Calculated properties

Crystal & Space group & Case & Method & Remark & Result \\
\hline
gas-phase reaction Zr(N(CH3)2)4 → Zr(CH3NCH2)(N(CH3)2)2 + HN(CH3)2 & - & - & ωB97M(2)//PBE0-D3(BJ) & the same calculation in ωB97M-V missed its lab check on main-group barriers; the saddle lies below the separated products & activation enthalpy at 298 K (one step) 149.2 kJ/mol \\
Cl2 adsorbed on bare β-Ga2O3(010) & - & coverage 0.73 per nm², reacted: split into Cl (on O) and Cl (on Ga), 1 Cl-Cl bond opened & r²SCAN+rVV10 & not checked against measurements; the surface is metastable, as it has a lower form; other products may be lower & reactive adsorption energy from the gas (negative if exothermic) -1.99 eV \\
OsAl & Pm$\bar{3}$m & osmium vacancy & PBEsol + defect scattering theory & not checked against measurements; spin-orbit coupling would change it & residual resistivity in the dilute limit 7.04 μΩ cm per at.% \\
MgAl$_2$O$_4$ spinel & Fd$\bar{3}$m & substitutional copper on the aluminum site & r²SCAN with HSE06 band edges & less sure for a partly filled d or f shell; the host's gap may be too narrow; this method missed its lab check & transition level above valence band (+1/0) 1.19 eV; transition level below conduction band (+1/0) 5.99 eV; transition level above valence band (0/-1) 3.46 eV; transition level below conduction band (0/-1) 3.72 eV; transition level above valence band (-1/-2) 5.55 eV; transition level below conduction band (-1/-2) 1.63 eV \\
an O vacancy near the interface of amorphous SiO2 on amorphous InGaZnO4 (model 2) & - & 4.4 Å into the amorphous SiO2 from interface 2, at a site bonded to 2 Si, Fermi level at the VBM of amorphous InGaZnO4, against O2 molecules & HSE06 & one site in one model; not checked against measurements & formation energy (charge +2) 1.88 eV; formation energy (charge +1) 4.61 eV; formation energy (charge 0) 5.13 eV \\
elementary step N(CH$_3$)$_3$* → CH$_3$N(CH$_2$)CH$_3$* + H* at the Al/Sc-terminated (111) surface of Al$_3$Sc & - & - & optB88-vdW//rev-vdW-DF2 & the same calculation in rev-vdW-DF2 missed its lab check & activation barrier from the adsorbed reactant 1.29 eV; energy of the transition state relative to the gas-phase reactant 0.20 eV \\
first transition state in the aqueous cleavage of the Sn-O bond of Sn(OH)3-OZn(OH)(H2O)2 (a cluster model of an oxide of In, Ga, Zn or Sn, such as IGZO or ITO) by HF & - & 3 further explicit waters, etchant at 1 mol/L, a path on which the metal first binds the new group; at this point: Sn-F forms & B3LYP-D4/C-PCM & - & Sn-O distance (bond to the leaving group) 2.093 Å; magnitude of the imaginary frequency 91 cm-1; Sn-F distance (forming bond) 2.969 Å; angle between the forming bond and the bond to the leaving group 86 degrees \\
2H-WS2 (P63/mmc) with Ta on 12.5% of the W sites (2.3×10²¹ cm⁻³) & - & bulk layered crystal, periodic array of neutral dopants, at the undoped r2SCAN+rVV10 lattice, no spin-orbit coupling & HSE06 on r²SCAN+rVV10 geometries & this method missed its lab check & optical effective mass along c (undoped host with as many holes in rigid bands) 1.11 m_e; optical effective mass perpendicular to c (undoped host with as many holes in rigid bands) 0.677 m_e \\